Simulation summary

The Ba_Si defect in 4H-SiC [P63mc] (defects of charge -2 on quasi-cubic Si sites of the 4H lattice, mean over crystal directions, ignoring scattering by free carriers) was studied in r2SCAN + T-matrix and Boltzmann transport (remark: this method missed its lab check on dopants that give free carriers; the defect's scattering is probably a little low), where its defect concentration giving ΔκL/κL,0 = −10% at 300 K equals 1.6e+18 cm^-3 and its defect concentration giving ΔκL/κL,0 = −50% at 300 K equals 2.9e+19 cm^-3.